Simulation summary

Compound  Space group  Method  Result
NpHfN2Te  P21/m, monoclinic  DFT (r2SCAN)  avg. Bader charge (Np) 2.08 e; avg. Bader charge (Hf) 2.31 e; avg. Bader charge (N) -1.63 e; avg. Bader charge (Te) -1.12 e
Sr4GeAs4  P-43n, cubic  r2SCAN+rVV10  avg. Bader charge (Sr) 1.43 e; avg. Bader charge (Ge) 0.27 e; avg. Bader charge (As) -1.50 e
Cm2AuP2O  C2/m, monoclinic  DFT (r2SCAN)  average Bader charge of Cm 1.81 e; avg. Bader charge (Au) -0.52 e; avg. Bader charge (P) -0.89 e; avg. Bader charge (O) -1.33 e
TaNb2W  P2/m  DFT (r2SCAN)  avg. Bader charge (Ta) 0.15 e; avg. Bader charge (Nb) 0.32 e; avg. Bader charge (W) -0.79 e
Mg12In3Bi intermetallic  P4/mmm, tetragonal  DFT (r2SCAN)  avg. Bader charge (Mg) 1.10 e; avg. Bader charge (In) -3.52 e; avg. Bader charge (Bi) -2.65 e
BaNi4Bi12  Im-3  r2SCAN+rVV10  avg. Bader charge (Ba) 1.19 e; avg. Bader charge (Ni) -0.26 e; avg. Bader charge (Bi) -0.01 e
cesium orthoborate  Pbam, orthorhombic  DFT (r2SCAN)  avg. Bader charge (Cs) 0.82 e; avg. Bader charge (B) 2.36 e; avg. Bader charge (O) -1.61 e
yttrium copper tin selenide Y3CuSnSe7  P63, hexagonal  DFT (r2SCAN)  avg. Bader charge (Y) 1.98 e; avg. Bader charge (Cu) 0.27 e; avg. Bader charge (Sn) 1.29 e; avg. Bader charge (Se) -1.07 e